Calculations on P-site B (next to 2 Sc and 4 Zr) in ScZrP2 (P4/mmm, #123) (1 in 16) with r²SCAN yield a density of states within about 0.4 eV of the Fermi level of 0.287 states/eV per atom.
Calculations on Zr2Nb2C3(001) (C2/m, #12) (16.0 Å film) with PET-OMAD-S (machine-learned potential) yield a surface energy of 2.11 J/m².
With r²SCAN+SOC, we obtain for Nb2PtRh5 (P4/mmm, #123) (far pair) an interaction energy of the pair (negative for attraction) of 0.097 eV.
Calculations on Hf2TaZr3GaBi2 (Amm2, #38) with LDA yield a volume of 20.9 Å³ per atom.
With r²SCAN+D3(BJ), we obtain for In4P3As (P3m1, #156) a calculated widest gap near the Fermi level of 0.820 eV and a calculated gap between filled and empty levels of 0.820 eV.
With OFR2, we obtain for Sb-site Sn (next to 1 Au, 2 Pt and 1 Sb) in Pt3AuSb8 (R-3, #148) (1 in 16) a density of states within about 0.4 eV of the Fermi level of 0.265 states/eV per atom.
With r²SCAN, we obtain for Sn2Ge3Te5(010) (Cm, #8) (4.3 Å film) (remark: doubtful: it includes the strain energy of another functional's geometry) a surface energy of 0.18 J/m².
With HSE, we obtain for P-site S in Zn2Sn2PAs3 (C2, #5) (1 in 4) (remark: doubtful: it includes the strain energy of another functional's geometry) a substitution energy of 0.38 eV.
With GGA-PBEsol, we obtain for Hf4RuRh3 (I4/mmm, #139) (remark: without LO-TO splitting) a top optical phonon of 172 cm⁻¹.
With r²SCAN, we obtain for P-site Sb (3-fold site) in Ca3Cu2Zn2P4 (P-3m1, #164) (1 in 12) a calculated gap between filled and empty levels of 0.056 eV.
With HSE06+D3(BJ), we obtain for a free-standing 2D crystal of SbSeO (C2, #5) (3 layers) a calculated smallest direct gap of 2.071 eV.
With GGA-PBEsol, we obtain for a neutral Co-on-Na antisite in Na2CoSe2 (Ibam) (30-atom cell) (remark: not the ground state) a mean outward shift of the defect site's first shell of neighbours of -0.083 Å and a largest shift of a host atom of 0.516 Å.